Simulation summary

amorphous In-Ga-Zn-O (In:Ga:Zn = 2:1:3), O atom (bonded to 1 In, 1 Ga and 1 Zn at 1.85 to 2.05 Å), quenched sample no. 5, free of defects by HSE06 on r²SCAN geometries (remark: such values missed their lab check; a learned potential made the glass) → quadrupole coupling C_Q of ¹⁷O 5.08 MHz